DFT results

| Formula | Symmetry | Case | Functional | Remark | Formation energy per atom [eV atom⁻¹] | experimental value |
|---|---|---|---|---|---|---|
| CoMnP2 | Pmn21 | - | DFT (PBEsol) | - | -0.8 | - |
| monoclinic Ir3TeSe5 | Cm | - | DFT (PBEsol) | - | -0.3 | - |
| alpha-CsReO4 | I41/amd | - | SevenNet-0 (machine-learned potential) | - | -1.9 | CsReO4 (Pnma): formation enthalpy -1076 kJ/mol (298 K) |
| rhombohedral ordered Cs1.5Rb0.5O | R-3m | - | SevenNet-l3i5+D3(BJ) (machine-learned potential) | - | -1.1 | - |
| trigonal AuCuSn2 | P-3m1 | - | DFT (PBE) | - | -0.1 | - |
| monoclinic In2S2Te | C2 | - | PET-OMat-S (machine-learned potential) | - | -0.4 | - |
| MnPS3 | C2/m | sheet, 1 layer | optB88-vdW | not the ground state; doubtful: it includes the strain energy of another functional's geometry | -0.5 | - |
| triclinic Zn3CdHg2S6 | P1 | - | PET-OMat-S (machine-learned potential) | - | -0.5 | - |
| HfTa5N6 | C2/m | - | DFT (r2SCAN) | doubtful: it includes the strain energy of another functional's geometry | -1.2 | - |
| SnGe | F-43m | - | DFT (PBEsol) | - | 0.0 | - |
| Na2S | Fm-3m | - | DFT (r2SCAN) | doubtful: it includes the strain energy of another functional's geometry | -1.3 | formation enthalpy -389.1 kJ/mol (298 K) |
| Ga4GeS8 | C2/m | - | DFT (PBE) | - | -0.5 | - |
| monoclinic SnPtS4 | P2/m | - | PET-OMAD-S+D3(BJ) (machine-learned potential) | - | -0.6 | - |
| tetragonal ordered AgAl0.5Ga0.5Te2 | I-4 | - | PW91 | - | -0.3 | - |
| YNbO4 | P2/c | - | DFT (PBEsol) | - | -3.3 | - |
| monoclinic Ge2CSi3N8 | Pm | - | DFT (r2SCAN) | doubtful | -0.5 | - |